Task: estimate the LAK result for the lead zirconium oxide Pb3Zr2O7 (space group I4/mmm).
Answer: effective mass of electrons 0.45 m0